DFT results

Compound; Space group; System; Functional; Onset of empty surface states below the bulk CB edge [eV]; Isotropic surface stress f (tensile positive) [N/m]
C32H28CaO14PbS4; C2/m; (010) surface, ending in 2 H over C2S; r²SCAN+rVV10; 1.51; -0.1